Calculated properties

1. diamond cubic Si (Fd-3m), Ti on Si's site, charge -1, spin 1/2, about D2d symmetry, nucleus: Si with 4 Si at 2.34 to 2.36 Å, 3.87 Å from the atom with the most spin, mean of 4 alike: DD-PBE0 on HSE06 geometries (remark: sensitive to the k-mesh) net spin on the atom (in its Voronoi cell) 0.001 electrons
2. 4H-SiC (P63mc), interstitial H next to interstitial H, 4H polytype, charge -1, spin 1/2, about C1 symmetry, nucleus: Si with 1 H at 1.81 Å and 4 C at 1.89 to 1.94 Å, 3.88 Å from the atom with the most spin: HSE06 (remark: this charge is never the stable one) net spin on the atom (in its Voronoi cell) 0.026 electrons, net s spin on the atom (in its PAW sphere) 0.007 electrons, net p spin on the atom (in its PAW sphere) 0.013 electrons, net d spin on the atom (in its PAW sphere) 0.002 electrons